Calculated properties

Within HSE06, Hg3ZnSe4 in R3m is found to have a theoretical electronic band gap of 0.20 eV.
Within PBEsol+DMFT, PdNi2InSb in P3m1 (at 10 GPa) is found to have a theoretical electronic band gap of 0.00 eV.
Within r2SCAN, Ni₃Ba in R3̄m (+2% uniaxial strain along [0001]) is found to have a lattice parameter a of 4.077 Å, a density of 6.668 g cm⁻³, an average nearest-neighbor distance of 2.505 Å and a ⟨ε⊥⟩ of -0.159 %.
Within SCAN, LiNbO3-type TiMgO₃ (-1% uniaxial strain along [0001]) is found to have an elastic strain energy of 0.834 meV per atom and a σ (uniaxial, tension positive) of -2.563 GPa.
RhRuBaP₂ in I4̄m2 was studied in MS-PBEl, where its formation enthalpy equals -0.98 eV per atom.
ScMnPt2 in I4/mmm (on the lattice of TiMnPt2) was studied in PBEsol, where its net magnetic moment μ equals 0.98 μB/atom.
CdCaO₂ in P3₁21 was studied in PBEsol0+SOC, where its lowest ω_opt(Γ) (< 0 if imaginary) equals 49.55 cm⁻¹.
RuWN₂ in P3m1 was studied in HSE06 (remark: doubtful: it relaxed to a cell whose proportions differ from the given one's by over 8%), where its volume equals 11.6 Å3/atom.
Within SevenNet-0 (machine-learned potential), RuCo₂Ta in P4/mmm is found to have an ω_max(Γ) of the simulation cell of 226.5 cm⁻¹ and an enthalpy of mixing ΔH_mix from the Pm3̄m end members TaCo₃ and TaRu₃ of 30.13 meV per atom.
SnPb₂S₂Te in P3̄m1 (+2.4% uniaxial strain along [0001], other dimensions held) was studied in HSE06, where its theoretical electronic band gap equals 0.53 eV.
Within PET-MAD-S 1.6 (machine-learned potential), CuRuMo in I4mm is found to have a volume of 13.7 Å3/atom.
PtAgYb₂Sb₂ in P4̄m2 was studied in PBEsol, where its ω_max(Γ) of the simulation cell equals 158.0 cm⁻¹ and its enthalpy of mixing ΔH_mix from the F4̄3m end members YbPtSb and YbAgSb equals -12.88 meV per atom.
Within HSE06, GaIn₃P₃Sb in Pmm2 (remark: without LO-TO splitting) is found to have a top zone-centre optical mode of 340 cm⁻¹.
TiZrGe2As2 in P4mm was studied in r2SCAN, where its formation enthalpy equals -0.69 eV per atom.
Within HSE06, AlGaIn₂As₄ in Cm is found to have a lattice parameter a of 13.79 Å, a lattice parameter b of 4.161 Å, a c of 7.228 Å, a density of 5.087 g cm⁻³, an average nearest-neighbor distance of 2.504 Å and a β (conventional cell) of 99.88 deg.
Within HSE06, SnY₂S₄ in C2/m is found to have a density of 3.795 g cm⁻³, an average nearest-neighbor distance of 2.716 Å, a lattice parameter a of 14.98 Å, a lattice parameter b of 3.991 Å, a c of 6.892 Å and a β (conventional cell) of 115.5 deg.